First-principles data

Within Boltzmann equation in the hybrid HSE06, BaMgSi (Pnma) (temperature: 60) is found to have a mean lattice thermal conductivity at 60 K by the Boltzmann equation in HSE06 of 28.17 W/(m K), a lattice thermal conductivity in its worst direction at 60 K by the Boltzmann equation in HSE06 of 19.17 W/(m K), a ratio of the best direction's lattice thermal conductivity to the worst's at 60 K by the Boltzmann equation in HSE06 of 1.75, a mean width of the phonons, as a share of their frequency, at 60 K by the Boltzmann equation in HSE06 of 0.22 % and a share of the lattice thermal conductivity that is tunnelling between modes at 60 K by the Boltzmann equation in HSE06 of 0.11 %.